DFT results

Compound & Space group & System & Theory & Remark & Result \\
\hline
ZnLiKTe2 & I-4m2 & - & DD-RSH-CAM & - & theoretical minimum vertical band gap 2.893 eV \\
AgRbSiCl6 & P312 & external pressure of 2 GPa & GLLB-SC & - & theoretical minimum vertical band gap 5.675 eV \\
GaAlCs2C4O12 & P-1 & [100] axis strained uniaxially by +2% & RS-DDH & - & theoretical minimum vertical band gap 7.930 eV; median optical transition energy 16.88 eV \\
GeBr3 & R-3 & - & HLE16 & - & theoretical minimum vertical band gap 2.986 eV \\
Hg3Mg3Se4Te2 & P3m1 & external pressure of 3 GPa & r2SCAN meta-GGA & doubtful: the gap is so narrow that the bands may be crossed or inverted & theoretical minimum vertical band gap 0.031 eV \\
C5H13Cl3N2Cd & P2_1 & constrained to the C5H13Cl3N2Zn lattice & HSE06+D3 & - & theoretical minimum vertical band gap 6.004 eV; orientationally averaged effective hole mass (harmonic average) 2.746 m0 \\
C6H8O2 & C2/c & at 4 GPa & DFT-LDA & - & theoretical minimum vertical band gap 2.385 eV \\
TaScO4 & P2_1 & shear strain of +4.5% between the [100] and [010] directions & HSE06 hybrid DFT & - & theoretical minimum vertical band gap 4.699 eV \\
AlGaS2Te & Pmm2 & +1.5% shear strain between [100] and [001] & SCAN0 & - & theoretical minimum vertical band gap 4.195 eV \\
CaPS3 & R-3 & - & HSE06+D3 & - & theoretical minimum vertical band gap 3.962 eV \\
SnHgAg2Se4 & Pmn2_1 & [001] axis strained uniaxially by -2% & HSE06 hybrid DFT & - & theoretical minimum vertical band gap 0.469 eV \\
SnIrCuSe4 & Imma & - & PBE0 & - & theoretical minimum vertical band gap 1.615 eV \\
SnSi7 & P-4m2 & - & DFT-LDA & - & theoretical minimum vertical band gap 0.277 eV \\
Na2SnBrI3 & I4mm & - & r2SCANh & - & theoretical minimum vertical band gap 1.632 eV \\
LaTaO4 & Cmc21 & +3% uniaxial strain along [100], other dimensions held & HSE06 hybrid DFT & - & theoretical minimum vertical band gap 4.836 eV \\
CdGa4P4S & R3m & -0.75% biaxial strain in the (10-10) plane & HSE06 hybrid DFT & - & theoretical minimum vertical band gap 2.398 eV; ΔE vs. the undeformed cell 1.559 meV/atom; average in-plane stress (tensile positive) -1.343 GPa \\
CCl3F3Si & C2/m & [100] axis strained uniaxially by +2.4% & HSE06+D3 & - & theoretical minimum vertical band gap 7.956 eV \\
VRbBr6 & F-43m & - & BLYP & - & theoretical minimum vertical band gap 0.360 eV \\
C16H22S8 & P-1 & - & r2SCANh & - & theoretical minimum vertical band gap 1.663 eV \\
TiHf3O8 & P-4m2 & - & TPSS & - & theoretical minimum vertical band gap 2.439 eV \\
Mg2LaTaO6 & R-3 & - & HSE06 hybrid DFT & - & theoretical minimum vertical band gap 5.950 eV; median optical transition energy 10.53 eV \\
Pb3O4 & Pbam & external pressure of 3 GPa & GGA-PBEsol & - & theoretical minimum vertical band gap 1.263 eV \\
ZnNaAgSiTe4 & I-4 & - & HSE06 hybrid DFT & - & theoretical minimum vertical band gap 1.320 eV \\
CdTl2ZnF6 & P4/mmm & external pressure of 3 GPa & HSE06 hybrid DFT & - & theoretical minimum vertical band gap 5.209 eV \\
Al2GaScO6 & P-3m1 & [0001] axis strained uniaxially by -1.5% & PBE0 & - & theoretical minimum vertical band gap 5.966 eV \\
W3Se2Te4 & P-6m2 & constrained to the V3Se2Te4 lattice & DFT-LDA & doubtful: the gap is so narrow that the bands may be crossed or inverted & theoretical minimum vertical band gap 0.222 eV \\
HgGeS & P3m1 & - & HSE06 hybrid DFT & - & theoretical minimum vertical band gap 1.722 eV \\
Mg3Be2Se2Te3 & R3m & - & HSE06 hybrid DFT & - & theoretical minimum vertical band gap 2.249 eV; orientationally averaged effective hole mass (harmonic average) 0.470 m0 \\
SnNa2MgS4 & P-42m & constrained to the MgAg2SnS4 lattice & HSE06 hybrid DFT & - & theoretical minimum vertical band gap 3.027 eV \\
C4H9NO4Se & Pc & under biaxial strain of +0.8% in the (001) plane & DD-r2SCANH & - & theoretical minimum vertical band gap 7.367 eV \\
Sc3Cu3SiSe8 & P-4 & - & r2SCAN meta-GGA & - & theoretical minimum vertical band gap 1.568 eV \\
Na2CsSb & Fm-3m & - & PBEsol+D3 & - & theoretical minimum vertical band gap 0.912 eV \\